Computed values

1. single Zn atom on freestanding 1T-ZrS$_2$ monolayer with one S vacancy in the top S layer, as adsorbed, bottom-side approach: r²SCAN+rVV10 (remark: this method missed its lab check) atom height above the monolayer mid-plane -2.15 Å
2. Ti single atom on a free-standing 1H-MoSe$_2$ monolayer with a single O-for-Se substitution in the top Se layer, landing site when arriving from above: r²SCAN+rVV10 (remark: this method missed its lab check) atom height above the monolayer mid-plane 2.28 Å
3. one Mo atom on free-standing monolayer 1H-TaS2 with O in place of one S of the upper face, where it lands from below: rev-vdW-DF2 (remark: the same calculation in r2SCAN+rVV10 missed its lab check) atom height above the monolayer mid-plane -2.00 Å
4. Ti single atom on a free-standing 1H-TaS$_2$ monolayer with a single O-for-S substitution in the top S layer, landing site when arriving from above: rev-vdW-DF2 (remark: the same calculation in r2SCAN+rVV10 missed its lab check) atom height above the monolayer mid-plane 2.11 Å
5. one Sn atom on free-standing monolayer 1H-MoTe2 with O in place of one Te of the upper face, where it lands from above: r²SCAN+rVV10 (remark: this method missed its lab check) atom height above the monolayer mid-plane 3.01 Å
6. one Ru atom on free-standing monolayer GaS with one S vacancy in the upper face, where it lands from above: r²SCAN+rVV10 (remark: this method missed its lab check) atom height above the monolayer mid-plane 2.70 Å
7. individual Mn atom on a free-standing 1H-WSe$_2$ membrane with a single-atom W vacancy, as adsorbed, bottom-side approach: r²SCAN+rVV10 (remark: this method missed its lab check) atom height above the monolayer mid-plane -0.07 Å
8. 1H-MoSe$_2$ monolayer, free-standing, with one top-side Se point vacancy and one Pd atom, as adsorbed, bottom-side approach: r²SCAN+rVV10 (remark: this method missed its lab check) atom height above the monolayer mid-plane -2.92 Å
9. one Fe atom on free-standing monolayer 1H-MoTe2 with O in place of one Te of the upper face, at the transition state for passing through: r²SCAN+rVV10 atom height above the monolayer mid-plane -1.47 Å, net Bader charge of Fe 0.24 e, Hirshfeld spin population of Fe, N↑ − N↓ 2.11 μB, total magnetic moment 2 μB, nearest-neighbour Fe–Mo distance 2.12 Å, nearest-neighbour Fe–Te distance 2.42 Å
10. single Na adatom on suspended single-layer 1H-MoS$_2$ containing one S vacancy in its upper face, at 2% biaxial tension, as adsorbed, bottom-side approach: r²SCAN+rVV10 (remark: this method missed its lab check) atom height above the monolayer mid-plane -3.52 Å
11. one Cu atom on free-standing monolayer 1H-WSe2 with O in place of one Se of the upper face, at the transition state for passing through: r²SCAN+rVV10 atom height above the monolayer mid-plane 0.99 Å, net Bader charge of Cu 0.10 e, Hirshfeld spin population of Cu, N↑ − N↓ 0.00 μB, total magnetic moment 1 μB, nearest-neighbour Cu–Se distance 2.21 Å, nearest-neighbour Cu–W distance 2.50 Å
12. single Sn atom on freestanding h-BN monolayer with a 21.8° tilt grain boundary of pentagon-heptagon (5-7) pairs containing N-N bonds, TS for passing through the sheet: r²SCAN+rVV10 atom height above the monolayer mid-plane -0.04 Å, net Bader charge of Sn 1.65 e, Hirshfeld spin population of Sn, N↑ − N↓ 0.00 μB, total magnetic moment 0 μB, nearest-neighbour Sn–N distance 2.01 Å, nearest-neighbour Sn–B distance 2.12 Å